DFT results

Task: estimate the r2SCAN result for CuGePS (R3m) (at 600 K).
Answer: frequency below which heat is carried in 100 nm grains (50%) 75 cm-1 and frequency below which heat is carried in 100 nm grains (90%) 134 cm-1

Task: estimate the r2SCAN+rVV10 result for CdIn2Se4 (I-42m) (at 600 K).
Answer: frequency below which heat is carried in 100 nm grains (50%) 38 cm-1 and frequency below which heat is carried in 100 nm grains (90%) 69 cm-1

Q: What does r2SCAN+U give for Fe2BiYO6 (R3, No. 146) (at 300 K)?
A: The frequency below which heat is carried in 100 nm grains (50%) is 60 cm-1 and the frequency below which heat is carried in 100 nm grains (90%) is 241 cm-1.

Q: What does r2SCAN give for MgNa4Ge2Se6 (C2, No. 5) (at 300 K)?
A: The frequency below which heat is carried in 100 nm grains (50%) is 42 cm-1 and the frequency below which heat is carried in 100 nm grains (90%) is 90 cm-1.

Q: What does r2SCAN+U give for Au3FeO6 (C2/m, No. 12) (at 600 K)?
A: The frequency below which heat is carried in 100 nm grains (50%) is 80 cm-1 and the frequency below which heat is carried in 100 nm grains (90%) is 170 cm-1.

Q: What does r2SCAN give for CuZn2F6 (P21/c) (at 300 K)?
A: The frequency below which heat is carried in 100 nm grains (50%) is 65 cm-1 and the frequency below which heat is carried in 100 nm grains (90%) is 174 cm-1.

Task: estimate the r2SCAN result for ZnSiAs2 (zinc silicon diarsenide) (R3m, No. 160) (at 300 K).
Answer: frequency below which heat is carried in 100 nm grains (50%) 74 cm-1 and frequency below which heat is carried in 100 nm grains (90%) 149 cm-1

Q: What does r2SCAN+U give for BiVO5P (P-1, No. 2) (at 600 K)?
A: The frequency below which heat is carried in 100 nm grains (50%) is 51 cm-1 and the frequency below which heat is carried in 100 nm grains (90%) is 231 cm-1.

Task: estimate the r2SCAN result for Ba3Ge2B6O16 (P-1, No. 2) (at 600 K).
Answer: frequency below which heat is carried in 100 nm grains (50%) 73 cm-1 and frequency below which heat is carried in 100 nm grains (90%) 379 cm-1

Q: What does r2SCAN give for double perovskite calcium magnesium tungstate (at 600 K)?
A: The frequency below which heat is carried in 100 nm grains (50%) is 79 cm-1 and the frequency below which heat is carried in 100 nm grains (90%) is 336 cm-1.

Q: What does r2SCAN give for AgReO4 (I41/a) (at 300 K)?
A: The frequency below which heat is carried in 100 nm grains (50%) is 52 cm-1 and the frequency below which heat is carried in 100 nm grains (90%) is 343 cm-1.

Task: estimate the r2SCAN result for shandite-type SnInCo3S2 (at 300 K).
Answer: frequency below which heat is carried in 100 nm grains (50%) 115 cm-1 and frequency below which heat is carried in 100 nm grains (90%) 235 cm-1